DFT results

We ran DFT-r2SCAN on Mg2Y6Ga3Si (space group I4mm, #107) (-2.4% biaxial strain parallel to (001), zero out-of-plane strain) and found that its minimum optical phonon frequency ω_min at the Γ point (imaginary modes negative) is 84.20 cm-1.

We ran DFT-r2SCAN on Au2AsPO8 (space group C2, #5) (+3.6% uniaxial deformation along [010]) and found that its minimum optical phonon frequency ω_min at the Γ point (imaginary modes negative) is 91.03 cm-1, its mean clamped-ion dielectric constant is 3.897 and its zero-frequency electronic refractive index (directional average) is 1.974.

When InGa3AsBi3 (space group R3m) is calculated with DFT-r2SCAN, the minimum optical phonon frequency ω_min at the Γ point (imaginary modes negative) is 23.78 cm-1.

When L12 Pt3Sn (space group Pm-3m) (-2% biaxial strain in the (001) plane) is calculated with DFT-r2SCAN, the minimum optical phonon frequency ω_min at the Γ point (imaginary modes negative) is 82.73 cm-1.

We ran DFT-HSE06 on LaAlSn (space group P-6m2, #187) and found that its minimum optical phonon frequency ω_min at the Γ point (imaginary modes negative) is -65.85 cm-1.

We ran DFT-r2SCAN on Hf3TiRh2 (space group P4mm, #99) (-2.25% biaxial strain parallel to (001), zero out-of-plane strain) and found that its minimum optical phonon frequency ω_min at the Γ point (imaginary modes negative) is 71.24 cm-1.

We ran PET-OMAD-S (machine-learned potential) on VPd2Cu (space group P4/mmm) and found that its minimum optical phonon frequency ω_min at the Γ point (imaginary modes negative) is 113.0 cm-1.

We ran DFT-r2SCAN on NiAs-type aluminum monophosphide and found that its minimum optical phonon frequency ω_min at the Γ point (imaginary modes negative) is 180.4 cm-1.